CuAu-I Ga$_{0.5}$Al$_{0.5}$As by PBE+D3(BJ) → V/N 23.0 Å³/atom
rock-salt cadmium monosulfide by HSE06@PBE → calculated bandgap 1.13 eV; vs measured: CdS (P63mc): band gap = 2.4 eV (bulk)
InAl$_2$As$_2$Sb (I$\bar{4}$m2) by DFT (PBEsol) → effective mass of electrons 0.07 m_e
BAl2AsSb2 (I-4m2) by DFT (PBEsol) → lowest optical-branch frequency at the BZ center (negative for an imaginary mode) 64.89 cm^-1
Zn2SSe (P3m1), -0.8% biaxial strain in the (0001) plane by DFT (PBEsol) → length of lattice vector a 3.844 angstrom, length of lattice vector c 6.403 angstrom, ρ$_{calc}$ 4.901 g/cm³, mean distance to the closest neighbouring atom 2.341 angstrom, minimum first-shell distance around Se 2.400 angstrom, maximum first-shell Se–neighbour separation r$_{max}$ 2.440 angstrom
Ba$_4$Cl$_5$F$_3$ (P$\bar{4}$3m) by DFT-LDA → calculated bandgap 5.23 eV
wurtzite ZnS (P63mc), -1% uniaxial strain along [0001] by vdW-DF → calculated bandgap 2.12 eV; vs measured: unstrained ZnS (2H, P63mc): band gap = 3.91 eV (2 K, gap at Gamma)
HT-lithium cobalt dioxide, +0.75% biaxial strain in the (0001) plane by RPBE → lowest optical-branch frequency at the BZ center (negative for an imaginary mode) 199.3 cm^-1